Simulation summary

At the r2SCAN level, trigonal TlGa(SeO4)2 [P321, no. 150] shows a calculated Eg of 3.6 eV. At the HSE06 level, K4ZrO4 [P-43m] shows a calculated Eg of 4.3 eV. According to r2SCAN, CaMn4Sn2 [P42/mnm] has a calculated Eg of 0.0 eV. According to HSE06, orthorhombic CsVO2F2 [Amm2, no. 38] has a calculated Eg of 3.8 eV. According to HSE06, PbSiN2 [I-42d] has a calculated Eg of 0.9 eV. According to HSE06, monoclinic K5BiO5 [C2/m, no. 12] has a calculated Eg of 2.2 eV. According to r2SCAN, rhombohedral Rb7La2Co3 [R-3m, no. 166] has a calculated Eg of 0.0 eV. According to r2SCAN+U, tetragonal NiUO4 [I-4m2, no. 119] has a calculated Eg of 1.9 eV. According to PBE, Cs4PdSn4 [P42/nmc] has a calculated Eg of 0.8 eV. At the HSE06 level, orthorhombic magnesium selenate [Cmcm, no. 63] shows a calculated Eg of 5.5 eV. At the r2SCAN level, tetragonal Sr2AlSbO6 [I4/mmm, no. 139] shows a calculated Eg of 2.8 eV. At the r2SCAN+rVV10 level, monoclinic WBr2F [C2/m, no. 12] shows a calculated Eg of 1.7 eV.